LDA on r²SCAN+rVV10 geometries predicts that a free-standing (101) slab of tetragonal (P42/nmc) HfO2 with 5 cation layers (surface cell repeated 2 by 1, nothing adsorbed, indexed using cell edges of 3.6, 3.6 and 5.2 Å) (remark: not checked against measurements) has a surface energy per unit area (mean of both faces) of 1.5 J m⁻², an energy with respect to the bulk monoclinic (P21/c) phase of 526.3 meV per cation, an E(parent bulk) − E(monoclinic P21/c bulk) of 114.6 meV per cation and an absolute difference in E_vac between the top and bottom surfaces of 0.00 eV. HSE06 on r²SCAN+rVV10 geometries predicts that a polar o-phase (Pca21) Hf0.5Zr0.5O2 (101) film with 8 layers of metal ions and vacuum on both sides (polar c axis, layer-by-layer Hf/Zr ordering, coverage of 1 H2O on each face with 1 H⁺ relocated from the positive to the negative face, both per 37 Å²) (remark: not checked against measurements) has a surface energy per unit area (mean of both faces, relative to the crystal and free H2O at 0 K) of 0.8 J m⁻², an energy measured from the monoclinic (P21/c) bulk and a reservoir of free H2O at 0 K of 309.5 meV per cation, an E(parent bulk) − E(monoclinic P21/c bulk) of 66.5 meV per cation and a total adsorption energy E_ads of H2O per cell, referenced to the clean film (negative = exothermic) of -4.361 eV.